According to r2SCAN, CaPt5 (P6/mmm) has an rms displacement of Ca along c at 298 K of 0.179 Å, a square root of the mean-square displacement (MSD) of Ca along an axis normal to c at 298 K of 0.097 Å, an rms displacement of Pt along c at 298 K of 0.064 Å and a square root of the mean-square displacement (MSD) of Pt along an axis normal to c at 298 K of 0.083 Å. According to r2SCAN, monoclinic Sm₂OS₂ (P2₁/c, no. 14) has an rms displacement of Sm along the a axis at 298 K of 0.077 Å, a root-mean-square displacement of samarium atoms along b at 298 K of 0.076 Å, an rms displacement of Sm along c at 298 K of 0.076 Å, an rms displacement of O along the a axis at 298 K of 0.080 Å, a root-mean-square displacement of oxygen atoms along b at 298 K of 0.080 Å and an rms displacement of O along c at 298 K of 0.081 Å. At the r2SCAN level, AgGaSeS (I212121) shows an rms displacement of Se along the a axis at 298 K of 0.114 Å, a root-mean-square displacement of selenium atoms along b at 298 K of 0.122 Å, an rms displacement of Se along c at 298 K of 0.134 Å, an rms displacement of S along the a axis at 298 K of 0.115 Å, a root-mean-square displacement of sulfur atoms along b at 298 K of 0.115 Å and an rms displacement of S along c at 298 K of 0.127 Å. At the r2SCAN+rVV10 level, monoclinic Mn₂PtSe₆ (C2/m, no. 12) shows an rms displacement of Se along the a axis at 298 K of 0.103 Å, a root-mean-square displacement of selenium atoms along b at 298 K of 0.091 Å and an rms displacement of Se along c at 298 K of 0.098 Å. At the r2SCAN level, monoclinic YAgW₂O₈ (P2/c, no. 13) shows an rms displacement of W along the a axis at 298 K of 0.072 Å, a root-mean-square displacement of tungsten atoms along b at 298 K of 0.085 Å, an rms displacement of W along c at 298 K of 0.084 Å, an rms displacement of O along the a axis at 298 K of 0.107 Å, a root-mean-square displacement of oxygen atoms along b at 298 K of 0.113 Å and an rms displacement of O along c at 298 K of 0.109 Å. According to r2SCAN, orthorhombic Sr₂CuF₆ (Cmce, no. 64) has an rms displacement of F along the a axis at 298 K of 0.137 Å, a root-mean-square displacement of fluorine atoms along b at 298 K of 0.128 Å and an rms displacement of F along c at 298 K of 0.129 Å. According to r2SCAN+rVV10, trigonal Mg₂Al₂Te₂S₃ (P-3m1, no. 164) has an rms displacement of S along c at 298 K of 0.100 Å and a square root of the mean-square displacement (MSD) of S along an axis normal to c at 298 K of 0.108 Å. According to r2SCAN, monoclinic RhAsP (P2₁/c, no. 14) has an rms displacement of P along the a axis at 298 K of 0.061 Å, a root-mean-square displacement of phosphorus atoms along b at 298 K of 0.059 Å and an rms displacement of P along c at 298 K of 0.060 Å. According to r2SCAN, MgPa4O10 (I4/m) has an rms displacement of Mg along c at 298 K of 0.148 Å, a square root of the mean-square displacement (MSD) of Mg along an axis normal to c at 298 K of 0.155 Å, an rms displacement of Pa along c at 298 K of 0.055 Å, a square root of the mean-square displacement (MSD) of Pa along an axis normal to c at 298 K of 0.055 Å, an rms displacement of O along c at 298 K of 0.085 Å and a square root of the mean-square displacement (MSD) of O along an axis normal to c at 298 K of 0.086 Å. At the r2SCAN level, monoclinic TiGe₂O₆ (C2/c, no. 15) shows an rms displacement of O along the a axis at 298 K of 0.099 Å, a root-mean-square displacement of oxygen atoms along b at 298 K of 0.122 Å and an rms displacement of O along c at 298 K of 0.101 Å. At the r2SCAN+U level, AlCrMoO6 (P42nm) shows an rms displacement of Al along c at 298 K of 0.054 Å, a square root of the mean-square displacement (MSD) of Al along an axis normal to c at 298 K of 0.064 Å, an rms displacement of Cr along c at 298 K of 0.049 Å, a square root of the mean-square displacement (MSD) of Cr along an axis normal to c at 298 K of 0.056 Å, an rms displacement of Mo along c at 298 K of 0.047 Å and a square root of the mean-square displacement (MSD) of Mo along an axis normal to c at 298 K of 0.055 Å. According to r2SCAN, rhombohedral CaPd(CO₃)₂ (R-3, no. 148) has an rms displacement of O along c at 298 K of 0.122 Å and a square root of the mean-square displacement (MSD) of O along an axis normal to c at 298 K of 0.095 Å. According to r2SCAN+rVV10, rhombohedral CsNdTe₂ (R-3m, no. 166) has an rms displacement of Cs along c at 298 K of 0.130 Å, a square root of the mean-square displacement (MSD) of Cs along an axis normal to c at 298 K of 0.157 Å, an rms displacement of Nd along c at 298 K of 0.118 Å, a square root of the mean-square displacement (MSD) of Nd along an axis normal to c at 298 K of 0.106 Å, an rms displacement of Te along c at 298 K of 0.111 Å and a square root of the mean-square displacement (MSD) of Te along an axis normal to c at 298 K of 0.113 Å. At the r2SCAN+U level, Li3FeF6 (Pna21) shows an rms displacement of F along the a axis at 298 K of 0.114 Å, a root-mean-square displacement of fluorine atoms along b at 298 K of 0.109 Å and an rms displacement of F along c at 298 K of 0.102 Å. At the r2SCAN+U level, tetragonal Rb₂NaMnF₆ (I4/mmm, no. 139) shows an rms displacement of F along c at 298 K of 0.124 Å and a square root of the mean-square displacement (MSD) of F along an axis normal to c at 298 K of 0.127 Å. At the r2SCAN+U level, trigonal barium cobalt niobate (P-3m1, no. 164) shows an rms displacement of Ba along c at 298 K of 0.077 Å, a square root of the mean-square displacement (MSD) of Ba along an axis normal to c at 298 K of 0.078 Å, an rms displacement of Co along c at 298 K of 0.071 Å, a square root of the mean-square displacement (MSD) of Co along an axis normal to c at 298 K of 0.067 Å, an rms displacement of Nb along c at 298 K of 0.055 Å and a square root of the mean-square displacement (MSD) of Nb along an axis normal to c at 298 K of 0.058 Å. According to r2SCAN, monazite-type lead(II) selenate has an rms displacement of Pb along the a axis at 298 K of 0.115 Å, a root-mean-square displacement of lead atoms along b at 298 K of 0.114 Å, an rms displacement of Pb along c at 298 K of 0.120 Å, an rms displacement of Se along the a axis at 298 K of 0.093 Å, a root-mean-square displacement of selenium atoms along b at 298 K of 0.092 Å and an rms displacement of Se along c at 298 K of 0.092 Å. According to r2SCAN, tetragonal SrMnPF (P4/nmm, no. 129) has an rms displacement of Sr along c at 298 K of 0.089 Å, a square root of the mean-square displacement (MSD) of Sr along an axis normal to c at 298 K of 0.088 Å, an rms displacement of Mn along c at 298 K of 0.091 Å, a square root of the mean-square displacement (MSD) of Mn along an axis normal to c at 298 K of 0.080 Å, an rms displacement of P along c at 298 K of 0.086 Å and a square root of the mean-square displacement (MSD) of P along an axis normal to c at 298 K of 0.085 Å. According to r2SCAN, orthorhombic Y₃InO₆ (Cmc2₁, no. 36) has an rms displacement of O along the a axis at 298 K of 0.084 Å, a root-mean-square displacement of oxygen atoms along b at 298 K of 0.081 Å and an rms displacement of O along c at 298 K of 0.078 Å. According to r2SCAN+U, β-VO(SO4) (Pnma) has an rms displacement of O along the a axis at 298 K of 0.101 Å, a root-mean-square displacement of oxygen atoms along b at 298 K of 0.113 Å and an rms displacement of O along c at 298 K of 0.094 Å. At the r2SCAN+rVV10 level, tetragonal Cd₃BeTe₄ (I-42m, no. 121) shows an rms displacement of Cd along c at 298 K of 0.141 Å, a square root of the mean-square displacement (MSD) of Cd along an axis normal to c at 298 K of 0.140 Å, an rms displacement of Be along c at 298 K of 0.122 Å, a square root of the mean-square displacement (MSD) of Be along an axis normal to c at 298 K of 0.125 Å, an rms displacement of Te along c at 298 K of 0.117 Å and a square root of the mean-square displacement (MSD) of Te along an axis normal to c at 298 K of 0.116 Å. At the r2SCAN+rVV10 level, Sr5Ca3Te8 (R-3m) shows an rms displacement of Sr along c at 298 K of 0.108 Å, a square root of the mean-square displacement (MSD) of Sr along an axis normal to c at 298 K of 0.107 Å, an rms displacement of Ca along c at 298 K of 0.112 Å, a square root of the mean-square displacement (MSD) of Ca along an axis normal to c at 298 K of 0.113 Å, an rms displacement of Te along c at 298 K of 0.103 Å and a square root of the mean-square displacement (MSD) of Te along an axis normal to c at 298 K of 0.103 Å. At the r2SCAN+rVV10 level, BeGeSb2 (I-42d) shows an rms displacement of Be along c at 298 K of 0.102 Å, a square root of the mean-square displacement (MSD) of Be along an axis normal to c at 298 K of 0.104 Å, an rms displacement of Ge along c at 298 K of 0.092 Å, a square root of the mean-square displacement (MSD) of Ge along an axis normal to c at 298 K of 0.093 Å, an rms displacement of Sb along c at 298 K of 0.090 Å and a square root of the mean-square displacement (MSD) of Sb along an axis normal to c at 298 K of 0.091 Å. According to r2SCAN+rVV10, LaI (P63/mmc) has an rms displacement of La along c at 298 K of 0.081 Å, a square root of the mean-square displacement (MSD) of La along an axis normal to c at 298 K of 0.093 Å, an rms displacement of I along c at 298 K of 0.089 Å and a square root of the mean-square displacement (MSD) of I along an axis normal to c at 298 K of 0.093 Å. At the r2SCAN level, SrGaF5 (C2/c) shows an rms displacement of Sr along the a axis at 298 K of 0.093 Å, a root-mean-square displacement of strontium atoms along b at 298 K of 0.092 Å, an rms displacement of Sr along c at 298 K of 0.092 Å, an rms displacement of Ga along the a axis at 298 K of 0.089 Å, a root-mean-square displacement of gallium atoms along b at 298 K of 0.083 Å and an rms displacement of Ga along c at 298 K of 0.086 Å. At the r2SCAN+rVV10 level, monoclinic CH₃KO₄S (P2₁/c, no. 14) shows an rms displacement of S along the a axis at 298 K of 0.137 Å, a root-mean-square displacement of sulfur atoms along b at 298 K of 0.113 Å and an rms displacement of S along c at 298 K of 0.124 Å. At the r2SCAN level, triclinic distrontium divanadate (P-1, no. 2) shows an rms displacement of O along the a axis at 298 K of 0.102 Å, a root-mean-square displacement of oxygen atoms along b at 298 K of 0.112 Å and an rms displacement of O along c at 298 K of 0.108 Å. According to r2SCAN+rVV10, Ag2GeTe3 (Cmc21) has an rms displacement of Te along the a axis at 298 K of 0.150 Å, a root-mean-square displacement of tellurium atoms along b at 298 K of 0.151 Å and an rms displacement of Te along c at 298 K of 0.152 Å. At the r2SCAN level, β-calcium pentafluoroaluminate shows an rms displacement of F along the a axis at 298 K of 0.120 Å, a root-mean-square displacement of fluorine atoms along b at 298 K of 0.122 Å and an rms displacement of F along c at 298 K of 0.111 Å. At the r2SCAN level, hexagonal TaFeB (P-62m, no. 189) shows an rms displacement of Ta along c at 298 K of 0.045 Å, a square root of the mean-square displacement (MSD) of Ta along an axis normal to c at 298 K of 0.046 Å, an rms displacement of Fe along c at 298 K of 0.061 Å, a square root of the mean-square displacement (MSD) of Fe along an axis normal to c at 298 K of 0.049 Å, an rms displacement of B along c at 298 K of 0.063 Å and a square root of the mean-square displacement (MSD) of B along an axis normal to c at 298 K of 0.066 Å. According to r2SCAN, triclinic Hf₇TiO₁₆ (P-1, no. 2) has an rms displacement of Hf along the a axis at 298 K of 0.052 Å, a root-mean-square displacement of hafnium atoms along b at 298 K of 0.053 Å, an rms displacement of Hf along c at 298 K of 0.053 Å, an rms displacement of Ti along the a axis at 298 K of 0.061 Å, a root-mean-square displacement of titanium atoms along b at 298 K of 0.068 Å and an rms displacement of Ti along c at 298 K of 0.062 Å. At the r2SCAN level, SrAl2C2 (P-3m1) shows an rms displacement of Sr along c at 298 K of 0.076 Å, a square root of the mean-square displacement (MSD) of Sr along an axis normal to c at 298 K of 0.071 Å, an rms displacement of Al along c at 298 K of 0.060 Å, a square root of the mean-square displacement (MSD) of Al along an axis normal to c at 298 K of 0.063 Å, an rms displacement of C along c at 298 K of 0.070 Å and a square root of the mean-square displacement (MSD) of C along an axis normal to c at 298 K of 0.065 Å.